{"formula": "cyclo[CCH(O)CH2CH2CCHCH2CH] adsorbed on Rh(211)", "xc": "rev-vdW-DF2", "d(O_ads–Rh_surf), shortest [angstrom]": 2.06, "d(C_ads–Rh_surf), shortest [angstrom]": 2.06, "O-C bond length of the adsorbed species [angstrom]": 1.44, "longest C–C bond in the adsorbed species [angstrom]": 1.54}